[transition-state theory on rev-vdW-DF2//r²SCAN+rVV10] Si₀.₇₅Ge₀.₂₅(001)-(2×1) with H background coverage around the reaction site, reaction Si2H6(g) → SiH3* + SiH3* (dissociative adsorption) at the two atoms of one dimer (bare Si and bare Si), surface supercell of 2.41 nm² (remark: r2SCAN+rVV10 missed its lab check on barriers; one random arrangement of the alloy): log10 of the gas-surface reaction rate in s⁻¹ per free site at a reactant gas pressure of 1 Torr and 400 °C = 1.1, log10 of the gas-surface reaction rate in s⁻¹ per free site at a reactant gas pressure of 1 Torr and 600 °C = 1.2, log10 of the gas-surface reaction rate in s⁻¹ per free site at a reactant gas pressure of 1 Torr and 800 °C = 1.4, log10 of the gas-surface reaction rate in s⁻¹ per free site at a reactant gas pressure of 1 Torr and 1000 °C = 1.5, log10(k/s⁻¹) from the adsorbed state at 400 °C = 9.2, log10(k/s⁻¹) from the adsorbed state at 600 °C = 9.9
[r²SCAN with HSE06 band edges] 4H-silicon carbide, point defect Cu_Si, substitutional site 2b, coordination number 4 with C ligands, mean bond length at the site 1.89 Å (remark: such peaks were too low in GaN; this method missed its lab check on levels): E_em (radiative e⁻ capture, initial charge 0) = 1.38 eV
[LAK on r²SCAN geometries] amorphous In-Ga-Zn oxide (In:Ga:Zn = 10:1:1), O atom (bonded to 4 In; 3.45 Å from the defect) at interstitial H (charge -1; as H on metal; nearest metals In at 1.9 Å, In at 2.2 Å, In at 2.5 Å, In at 3.4 Å and In at 3.6 Å) (remark: such values missed their lab check; a learned potential made the glass; usually not the lowest form at this charge; includes a lasting rearrangement of the glass): oxygen-17 quadrupolar coupling C_Q = 1.01 MHz
[ωB97X-D3(BJ)] gaseous TaF4(NCO)⁺, doublet, cation of: tetrafluoro(isocyanato)tantalum: max. bond angle F-Ta-N = 176 deg
[RPBE//r²SCAN+rVV10] initially unpassivated aluminum (100) surface with fluorine adsorbed to an areal density of 3.1 atoms/nm², reaction 1/2 F2(g) → F(surface), cell area 1.27 nm² (remark: r2SCAN+rVV10 missed its lab check; a rebuilt layer, which a real surface needn't reach): mean reaction energy between zero coverage and this coverage = -4.13 eV, average ΔE of reaction over the coverage range from 0.8 per nm² to the present coverage = -4.23 eV
[r²SCAN+rVV10] organosilica glass (SiCOH) with equimolar CH3 and Si (model composition Si₂₂C₂₂O₃₃H₆₆), reaction Si-CH3 + HF → Si-F + CH4 of one molecule with one Si-CH3 bond, final state of the reaction at one representative bond, initial d(Si–C) = 1.84 Å, attacked Si bound to 3 O + 1 C, leaving C to 3 H + 1 Si, initial angles to the bond at C = 109°, 111°, 113° (remark: the glass is a bond-switching model): Si–F_mol distance at the attacked Si = 1.59 Å
[HSE06-D3//r²SCAN+rVV10] InMe3 adsorbed on fluorinated monoclinic ZrO2(-111), with 18.0 F per nm², coverage 0.75 per nm², reacted: split into InC2H6 (on F) and CH3 (on Zr), 1 In-C bond opened (remark: not checked against measurements; the surface is metastable, as it has a lower form; other products may be lower): ΔE_ads, reactive, from the gas phase (exothermic < 0) = -1.48 eV
[rev-vdW-DF2] reaction MoOCl4(g) + 4/3 CH3OH(g) → Mo(s) + 1/3 CO2(g) + CO(g) + 4 HCl(g) + 2/3 H2O(g) (remark: this method missed its lab check, putting depositions too far uphill): ΔE_el for the reaction = 2.64 eV, free energy of reaction, ΔG_r, at 200 °C and a partial pressure of 1 bar for each gas = -0.14 eV, free energy of reaction, ΔG_r, at 300 °C and a partial pressure of 1 bar for each gas = -0.63 eV, free energy of reaction, ΔG_r, at 400 °C and a partial pressure of 1 bar for each gas = -1.12 eV
[r²SCAN with semicore states] a-InGaZnO₄ (low density, 5.53 g/cc), Ga atom (bonded to 4 O at 1.77 to 1.88 Å), quenched, defect-free, sample ID 7 (remark: such values missed their lab check; a learned potential made the glass): ⁷¹Ga quadrupolar coupling constant C_Q = -26.6 MHz
[r²SCAN+rVV10//rev-vdW-DF2] the reaction chain-C6* → CCCCC* + C* on Ir(211), chain-C6: a chain of bare carbon atoms (remark: not checked against measurements): reaction energy at infinite separation of the adsorbed species = -0.28 eV
[r²SCAN+rVV10] zinc blende AlN doped with 29.2% Sc on the cation sites, zero pressure, one Al₃₄Sc₁₄N₄₈ SQS: volume per cation = 22.94 Å^3
[ωB97M-V/SMD//B3LYP-D4] aqueous cleavage of the Sn-O bond of Sn(OH)3-OSn(OH)3 (a cluster model of SnO2) by oxalic acid, 1 M etchant, 3 more waters treated explicitly, bond from the metal to the incoming group forms first (remark: this method missed its lab check; the change with temperature is unreliable; rough, as its top isn't a saddle; the metal has fewer neighbors than in many solids, so may react far more easily than its film; the metal may hold too few waters; ωB97M-V's barriers on metals are below measured ones; forms with a further bridge, which can be much lower, were left out): overall free-energy barrier ΔG‡ (80 °C, largest climb from the reactants or any earlier minimum) = 55.2 kJ/mol, log10 of the pseudo-first-order Eyring rate constant per bond in s⁻¹ at 80 °C and 1 mol/L etchant = 4.7
[ωB97M-V//ωB97X-D3(BJ)] gas-phase abstraction Ru(EtCp)2 + CH3 → Ru(cyclo[C(CH2CH2)CHCHCHCH])(EtCp) + CH4 (remark: this method missed its lab check on activation energies): 298 K activation enthalpy for the doublet channel measured from the separated-reactant asymptote = 53.8 kJ/mol
[DFT-HSE06] O vacancy near the (112̄0)-oriented 4H-SiC/SiO₂ interface, interface 1, depth 2.0 Å into a-SiO₂, 2 silicon neighbors (remark: one site in one model; the defect moves or rebonds away from this site; a nearby site is lower; a lower state of another sort isn't counted; not converged with the cell's size; this method missed its lab check; includes rebonding): mass-weighted atomic displacement on charge capture or emission, ΔQ (0/-2) = 13.2 amu^½ Å
[PBE0-D3(BJ)//ωB97X-D3(BJ)] gaseous Si2Cl6, name: hexachlorodisilane (HCDS) (remark: not checked against measurements): adiabatic EA = 1.33 eV, negative-ion vertical detachment energy = 2.79 eV
[r²SCAN+rVV10//rev-vdW-DF2] H₂O/Ru(101̄5) (remark: the same calculation in rev-vdW-DF2 missed its lab check): energy of adsorption (negative = exothermic) = -1.00 eV
[RPBE//rev-vdW-DF2] CH3N(C)CH2C adsorbed on Al/Co-terminated CoAl(110) (remark: the same calculation in rev-vdW-DF2 missed its lab check): formation energy referenced to gas-phase CH₄, NH₃ and H₂ = 5.36 eV
[RPBE] Mn diffusion along the coincidence interface of Cu(111) with Ti-terminated TiN(111), matched at 4:3 surface cells, rotated by 30°, TiN strained by -2.4% and -2.4% (remark: the same calculation in r2SCAN missed its lab check; an idealized interface; may depend on the cell's width): segregation energy, E_seg, with respect to the most stable bulk site in Cu (negative for attraction) = -0.05 eV
[rev-vdW-DF2//r²SCAN+rVV10] clean (111) surface of copper, reaction Ru(EtCp)2 → C14H17Ru* + H* (by C-H scission; Ru(EtCp)2 = bis(ethylcyclopentadienyl)ruthenium) at a full inhibitor layer of iodoethane (bound by EtI → C2H5* + I*; 2.7 per nm²), less one molecule per cell,, supercell area of 1.48 nm² (remark: not checked against measurements; an unconfirmed saddle): transition-state energy referenced to the reactants at infinite separation = 0.21 eV, reaction barrier from the adsorbed state = 1.14 eV, shift of the transition-state energy by the inhibitor, inhibited less uninhibited surface, each at its best site = -0.13 eV
[ωB97M-V//ωB97X-D3(BJ)] gaseous W(NMe2), name: (dimethylamido)tungsten: W 5d contribution to the orbital occupied by the extra electron at the optimized anion geometry = 67 %, N 2p contribution to the orbital occupied by the extra electron at the optimized anion geometry = 18 %, H 1s contribution to the orbital occupied by the extra electron at the optimized anion geometry = 4 %, excess-electron orbital weight outside the occupied free-atom shells (relaxed anion) = 12 %, r.m.s. radius of the attached electron's orbital in the geometry-optimised anion = 1.9 Å
[optB88-vdW on rev-vdW-DF2 geometries] pristine (111) facet of Ni, ordered monolayer of the thiol C2H6S (R-SH → RS* + ½ H2, R = ethyl) (remark: not checked against measurements; a small difference, which magnifies errors): differential reaction energy per molecule from 3.85 to 4.81 molecules/nm² (negative = favorable) = -1.7 eV, differential reaction energy per molecule from 4.81 to 5.50 molecules/nm² (negative = favorable) = -1.9 eV
[DD-PBE0] N_O defect in a-In-Ga-Zn-O with a cation ratio of In:Ga:Zn = 2:3:1, site: O, original coordination: 2 Ga (1.85, 2.02 Å) + 1 In (2.09 Å), Fermi level: CBM, reference states: ½N₂ and ½O₂ (remark: a learned potential made the glass; not checked against measurements, and a related check on crystals missed; one site in one model; includes a lasting rearrangement of the glass): E_form, charge state -1 = 3.44 eV
[ωB97M-V//ωB97X-D3(BJ)] the gas-phase dissociative ionization e⁻ + AsI2 → AsI⁺ + I + 2 e⁻ (remark: not checked against measurements): 0 K thermochemical threshold energy = 10.30 eV
[HSE06 on r²SCAN+rVV10 geometries] Gd_Hf–V_O complex at the 180° (010) domain wall in orthorhombic Pca2_1 HfO₂, wall conserving the tetragonal pattern and polar-layer registry, q = +1 complex involving a 3-coordinate O site, at (0, 0, 0) and (0.25, -0.25, -0.25) in the paraelectric parent cell, one per 53 Å² of wall (remark: not checked against measurements; the defect's form is only metastable; uncorrected for its images' field, which can attract the wall; the defect changes its form as the wall passes): magnitude of the defect energy difference between the two domains = 0.127 eV
[DFT-HSE06] Ir substituting for Pt in free-standing monolayer 1T-PtS₂ (remark: such sites, shapes and spins missed their lab check): total spin moment, charge state -1 = 0.0 Bohr magnetons, shortest Ir–S interatomic distance at charge -1 = 2.37 Å, atomic charge of Ir by Bader partitioning, total charge -1 = 0.61 e
[ωB97M-V//ωB97X-D3(BJ)] gas-phase dissociation AlCl(OiPr) → AlCl + OiPr (remark: not checked against measurements): bond dissociation energy at 0 K = 2.66 eV
[r²SCAN+rVV10] a shorted capacitor of wurtzite AlN (0001) between Ir(001) electrodes, 8 cation planes thick, fcc Ir strained to fit the film, abrupt single-domain model, at the interface that the polarization points away from (remark: not checked against measurements): d(outermost film cations–first electrode plane) = 2.58 Å, buckling of the interfacial electrode plane = 0.08 Å, total Bader charge in the interface-side half of the electrode slab = 1.96 e/nm², mean N Bader charge (outermost N sites of the film) = -2.00 e, signed distance from the film's outermost cation plane to its outermost nitrogen atom (outward positive) = 0.67 Å
[B2GP-PLYP-D3(BJ)//ωB97X-D3(BJ)] the gas-phase dissociative ionization e⁻ + PH(SiH3) → PH⁺ + SiH3 + 2 e⁻ (remark: not checked against measurements): 0 K thermochemical threshold energy = 12.84 eV
[r²SCAN+rVV10] hydroxylated m-HfO₂(1̄11) with terminal and bridging OH coverages of 2.3 and 2.3 nm⁻², C atom (bonded to 2 C and N) of intact adsorbed aniline, surface coverage 0.76 nm⁻²: minimum bond distance r_min(C–C) = 1.39 Å, longest C-C bond distance = 1.40 Å, C–N bond length = 1.42 Å, height relative to the topmost heavy atom of the surface before adsorption = 1.3 Å
[r²SCAN+rVV10] Ru(EtCp)2 adsorbed on Si0.5Ge0.5(100), with OH on each dimer's Si and H on its Ge, on alternate sides of the row, non-dissociative adsorption, θ = 0.82 nm⁻² (remark: one random arrangement of the alloy): net charge of the adsorbed species by Bader partitioning = 0.06 e, vacuum level shift upon adsorption = -0.40 eV
[r²SCAN+rVV10] a shorted capacitor of tetragonal (P4mm) PbTiO3 (001) between SrO-ended SrRuO3(001) electrodes, 21 cation planes thick, ending in TiO2, cubic perovskite SrRuO3 strained to fit the film, abrupt single-domain model (remark: not checked against measurements): minimum in-plane principal strain applied to the electrode to match the film (positive for tension) = -1.0 %, maximum in-plane principal strain applied to the electrode to match the film (positive for tension) = -1.0 %
[ωB97M-V/SMD//B3LYP-D4 with no outer waters] aqueous conversion of [Fe(NH3)(OH)(H2O)3]⁺ (trigonal bipyramidal, quintet) to [Fe(NH3)(OH)(H2O)2]⁺ (tetrahedral, quintet), mass-balanced with liquid-phase water (remark: not checked against measurements): standard Gibbs free energy change at 25 °C = 10.7 kJ/mol